First-principles data

* amorphous HfO2 layer between (001)-oriented TiN electrodes with an additional 5.2 oxygen atoms per square nanometre, Ti atom (bonded to 5 O at 1.80 to 2.22 Å and 1 N at 2.29 Å; 3.4 Å from the defect's centre; 2.1 Å into the amorphous HfO2 from the electrode's outer plane) at Cl on N's site (in the electrode's outer plane) in a stack: PBEsol ΔSCF on r2SCAN geometries (remark: atoms' shifts narrowly missed their lab check; one small model of the interface; the stack has a lower, rebuilt form; includes a wider rearrangement of the stack; atoms move off their sites; a final state screened by an electron from the metal, up to 1 eV under the poorly screened one) ΔE_B(Ti 2p) relative to the same atom in the defect-free system 0.65 eV, initial-state component of the Ti 2p CLS vs. the same atom in the defect-free cell 0.58 eV, final-state component of the Ti 2p CLS vs. the same atom in the defect-free cell 0.07 eV
* tetragonal TiSrO3 in I4/mcm, vacancy–vacancy defect pair (VO–VSr), charge 0, on the O site with 2 Ti at 1.96 Å and 4 Sr at 2.67 to 2.85 Å, atom: Ti with 5 O at 1.78 to 1.97 Å, 2.1 Å from the defect: HSE06 ΔSCF on r2SCAN geometries (remark: such values missed their lab check, which had only other elements) Ti 2p core-level shift relative to the perfect crystal -0.32 eV
* rutile TiO2 in P42/mnm, Hf on Ti's site, charge 0, atom: Ti with 6 O at 1.92 to 2.01 Å, 3.0 Å from the defect: HSE06 ΔSCF on r2SCAN geometries (remark: such values missed their lab check, which had only other elements) Ti 2p core-level shift relative to the perfect crystal -0.07 eV
* orthorhombic-phase Hf0.5Zr0.5O2 with TiN(111) top and bottom electrodes and 5.6 O atoms added per nm², Ti atom (bonded to 3 N at 1.99 to 2.09 Å, 2 O at 2.15 Å and 1 F at 2.42 Å; bonded to the added F; in the electrode's outer plane that the polarization points away from) at F on O's site (1.3 Å outside the electrode's outer plane that the polarization points away from) in a stack: LAK ΔSCF on r2SCAN geometries (remark: atoms' shifts narrowly missed their lab check; one small model of the interface; the oxide has a head-to-head domain wall) ΔE_B(Ti 2p) relative to the same atom in the defect-free system -0.23 eV